Simulation summary

Compound  Symmetry  System  Method  Result
ZnSn2GeO4  Cm  pressurized to 4 GPa  rev-vdW-DF2  longest distance from Sn to its first shell of neighbours 2.335 Å; change in volume -6.910 %
ordered Ge0.5Si2Sn0.5C2  Imm2  -1.5% biaxial strain parallel to (001)  DFT (PBEsol)  longest distance from Sn to its first shell of neighbours 2.144 Å; strain normal to the (001) plane 1.168 %
ordered Sn0.125Si0.875  Amm2  -  DFT (r2SCAN)  longest distance from Sn to its first shell of neighbours 2.534 Å
orthorhombic SnSe  Pnma  -  rVV10  longest distance from Sn to its first shell of neighbours 2.853 Å
Lu4CoSn8  Pmm2  -0.5% biaxial strain parallel to (001)  DFT (r2SCAN)  longest distance from Sn to its first shell of neighbours 3.731 Å; strain normal to the (001) plane 0.580 %
Ni3Sn4  C2/m  +0.5% biaxial strain parallel to (001)  DFT (PBE)  longest distance from Sn to its first shell of neighbours 2.996 Å; strain normal to the (001) plane -0.442 %
Pb4SnSeTe4  Imm2  uniaxially strained by +2.4% along [001]  DFT (PBE)  longest distance from Sn to its first shell of neighbours 3.266 Å; mean transverse strain -0.489 %
SnGe4SiN8  C2/m  -1.2% biaxial strain in the (010) plane  DFT (PBE)  longest distance from Sn to its first shell of neighbours 2.107 Å; strain normal to the (010) plane 0.561 %
Pb3Sn2S5  C2/m  -  DFT (r2SCAN)  longest distance from Sn to its first shell of neighbours 2.972 Å
PtSn3P2  P1  -  DFT (PBEsol)  longest distance from Sn to its first shell of neighbours 2.828 Å
Ag3Cu3Sn2  Pmm2  -0.5% biaxial strain parallel to (100)  DFT (PBEsol)  longest distance from Sn to its first shell of neighbours 2.985 Å; strain normal to the (100) plane 0.567 %
ZnSnF6  Pm  -1% biaxial strain parallel to (100)  PBE+D3(BJ)  longest distance from Sn to its first shell of neighbours 2.126 Å; strain normal to the (100) plane 0.587 %